Computed values

tetragonal BaTiO<sub>3</sub> / GGA-PBE / calculated energy gap: 1.89 eV [experiment: band gap = 3.3 eV (perovskite, approximate)]
HfZrS4, sheet / r²SCAN / calculated energy gap: 1.58 eV
Mn3RhN [Pm-3m], +2.4% biaxial strain in the (001) plane / GGA-PBE (remark: doubtful) / calculated energy gap: 0.00 eV
intermetallic PdNiIn<sub>3</sub> [P3m1], +0.75% uniaxial strain along [0001] / GGA-PBEsol / calculated energy gap: 0.00 eV